First-principles data

formula & case & functional & remark & apparent activation energy relative to the separated reactants [eV] & activation energy E$_a$ referenced to the adsorbed state [eV] & ΔE‡ shift of the TS level by the inhibitor (inhibited − uninhibited, best site on each) [eV] & reaction energy with the products still adsorbed, referenced to the separated reactants [eV] & reaction energy from the separated reactants to the separated products [eV] \\
\hline
amorphous SiO$_2$ with 4.1×10¹⁴ OH/cm² & reaction O-H* + HfCl4 → O-HfCl3* + HCl at a full inhibitor layer of butyl(dimethylamino)dimethylsilane (bound by SiMe2(nBu)(NMe2) + H* → SiC6H15* + C2H7N; 2.1 per nm²), less one molecule per cell,, in-plane cell area 1.45 nm² & rev-vdW-DF2//r2SCAN+rVV10 & not checked against measurements; one patch of a glass that a learned potential made; the slab has a lower form & -0.23 & 0.53 & 0.23 & -0.57 & -0.29 \\